Computed values

Task: estimate the DFT (r2SCAN) result for NbGe₂ on an α-Ga₂O₃(0001) substrate.
Answer: interface energy 1.85 J/m²

Task: estimate the DFT (r2SCAN) result for Li on a BP(001) substrate.
Answer: interface energy -0.59 J/m²

Q: What does DFT (r2SCAN) give for PtBi on a GaN(0001̄) substrate?
A: The interface energy is 1.66 J/m².

Q: What does DFT (r2SCAN) give for PtZn on a SiGe(001) substrate?
A: The interface energy is 0.31 J/m².